According to DD-PBE0 on HSE06 geometries, a vacancy of Al next to a vacancy of O in θ-Al2O3 (space group C2/m) (charge 0, spin 1/2, on the Al site with 4 O at a mean 1.77 Å and the O site with 3 Al at a mean 1.83 Å, about Cs symmetry, nucleus: Al with 4 O at 1.75 to 1.80 Å, 4.32 Å from the atom with the most spin, mean of 2 alike) (remark: the isotropic part lacks core polarization) has an a_iso(²⁷Al) of 0.56 MHz and a ²⁷Al anisotropic hyperfine constant b (A∥ = a + 2b) of 0.32 MHz.
According to r2SCAN + one-dimensional multiphonon theory with HSE06 coupling, Sn on Si's site next to a vacancy of Si in diamond cubic Si (space group Fd-3m) (net spin 1 μB at charge +1 and 2 μB at charge 0) (remark: it has rearranged away from the named sites; the spin is unsure; depends on the cell's size; other routes probably dominate; such values missed their lab check badly, and real capture can be far faster) has a hole trapping cross-section at room temperature, direct multiphonon mechanism, trap charge 0 before capture of 2.4e-15 cm².